Within r²SCAN, B₂LaRu [Cmcm] is found to have a mean Bader basin volume (La) of 21.6 Å³, a mean Bader basin volume (Ru) of 20.4 Å³ and a mean Bader basin volume (B) of 7.9 Å³. CaI₆Li₂Mn [R3] was studied in r2SCAN+U+rVV10, where its mean Bader basin volume (Li) equals 4.2 Å³, its mean Bader basin volume (Ca) equals 14.5 Å³, its mean Bader basin volume (Mn) equals 13.8 Å³ and its mean Bader basin volume (I) equals 48.5 Å³. Within r²SCAN, As₂CaTa [R3̄m] is found to have a mean Bader basin volume (Ca) of 13.3 Å³, a mean Bader basin volume (Ta) of 15.3 Å³ and a mean Bader basin volume (As) of 27.9 Å³. Ta6V3Fe3C2 [Imm2] was studied in r²SCAN, where its mean Bader basin volume (Ta) equals 15.1 Å³, its mean Bader basin volume (V) equals 11.7 Å³, its mean Bader basin volume (Fe) equals 14.8 Å³ and its mean Bader basin volume (C) equals 11.1 Å³.